Calculated properties

We ran RPBE//rev-vdW-DF2 on the reaction Ni(CH3CH(CH2)CH3)Cl* → NiCl* + CH3CH(CH2)CH3* on Al-terminated Ni2Al3(10-11) and found that its transition-state energy relative to the adsorbed reactant is 0.17 eV.
When the band of the bend of SiH bonded to Ge and two Si (2 modes per cell) beside the reacting site before the step SiH3CH3(g) → SiH2CH3* + H* (at two bonded surface atoms (bare Ge and bare Ge)) on H-terminated Si(110) (apart from the reaction site) (1.3 nm² cell) is calculated with r2SCAN+rVV10, the lowest harmonic normal-mode frequency within the band is 609 cm⁻¹ and the harmonic frequency ω of the band's highest-frequency mode is 639 cm⁻¹.
When Ti(N(CH3)2)3Cp adsorbed on Si-terminated C54-TiSi2(111) precovered with 4.4 I per nm² (1.82 nm² cell) is calculated with optB88-vdW//rev-vdW-DF2 (remark: the same calculation in rev-vdW-DF2 missed its lab check on clean surfaces), the energy of formation from gaseous Ti(N(CH3)2)3Cp is -0.81 eV.
We ran r2SCAN+rVV10 on a free-standing (001) slab of monoclinic (P21/c) Hf0.5Zr0.5O2 with 6 cation layers (Hf and Zr in alternate planes, 2×1 cell, bare, doped with 2 Sm for Hf and 1 O vacancy per 53 Å² cell, dopants in the middle layers) (remark: not checked against measurements) and found that its average change in bond vectors upon doping, cation layer 1 counted from the side whose vacuum level is higher before doping is 0.31 angstrom, its average change in bond vectors upon doping, cation layer 2 counted from the side whose vacuum level is higher before doping is 0.51 angstrom, its average change in bond vectors upon doping, cation layer 3 counted from the side whose vacuum level is higher before doping is 0.56 angstrom, its average change in bond vectors upon doping, cation layer 4 counted from the side whose vacuum level is higher before doping is 0.21 angstrom, its average change in bond vectors upon doping, cation layer 5 counted from the side whose vacuum level is higher before doping is 0.09 angstrom and its average change in bond vectors upon doping, cation layer 6 counted from the side whose vacuum level is higher before doping is 0.06 angstrom.
When the breakup of surface-bound HCOOH into adsorbed HCO and OH fragments on the (321) face of molybdenum already carrying 3.0 (CH3)3CN per square nanometer (1.67 nm² cell) is calculated with r2SCAN+rVV10//rev-vdW-DF2 (remark: the same calculation in rev-vdW-DF2 missed its lab check on clean surfaces' barriers; the layer rearranges into a lower form than its reference; the layer has a lower arrangement that the search missed; counts from the reactant's rearranged layer; the top may be too high, as its layer is in a higher form than the reactant's; the search may have missed a lower arrangement of the layer), the transition-state energy relative to the adsorbed reactant is 0.41 eV.
We ran PBEsol ΔSCF on r2SCAN+rVV10 geometries on a surface Ni atom (bonded to 9 Ni, and to O and C of the adsorbate; 0.1 Å above the adsorbate-free surface's top heavy atom; one of 2 alike) beside reacted Mo(CO)6 (split into C5MoO5 (on Ni) and CO (on Ni)) on bare Ni(111) (coverage 1.20 per nm²) (remark: its lab check passed, but had no case like this; its calibration, in a metal, may not carry over; other products may be lower; about the mean of a spin-split line) and found that its Ni 2p3/2 core-level binding energy (CLBE, Fermi-level reference, aligned to one measured peak) is 851.87 eV.
When gaseous InH2(SiMe3) (name: dihydrido(trimethylsilyl)indium) is calculated with G0W0@ωB97X-D3(BJ)//ωB97X-D3(BJ) (remark: not checked against measurements), the negative of the energy of occupied level 2 relative to vacuum, counted from the highest, degenerate levels grouped is 10.1 eV, the negative of the energy of occupied level 3 relative to vacuum, counted from the highest, degenerate levels grouped is 11.0 eV, the negative of the energy of occupied level 4 relative to vacuum, counted from the highest, degenerate levels grouped is 13.5 eV, the negative of the energy of occupied level 5 relative to vacuum, counted from the highest, degenerate levels grouped is 13.8 eV, the negative of the energy of occupied level 6 relative to vacuum, counted from the highest, degenerate levels grouped is 14.4 eV and the negative of the energy of occupied level 7 relative to vacuum, counted from the highest, degenerate levels grouped is 14.7 eV.
When a complex of a Mg substitutional on Hf and a S substitutional on O in monoclinic HfO2 (space group No. 14) (charge +4, at a 3-fold site of O, C1 symmetry, local vibrational mode: the highest of 2) is calculated with DFT (r2SCAN) (remark: its lab check passed, but had no case like this), the ν_harm is 1020 cm⁻¹ and the harmonic wavenumber ω for the ³⁴S-labeled defect (³⁴S replacing its own ³²S) is 1009 cm⁻¹.